Simulation summary

## tetragonal GaCuPd4P in P4/mmm
DFT-r2SCAN results
mean atomic volume: 14 Å3/atom

## orthorhombic InAgPdPt in Pmmm
vdW-DF2 results
density of states N(E) averaged over approximately EF ± 0.2 eV: 0.237 states/eV per atom
average Fermi velocity: 5.412 10⁵ m/s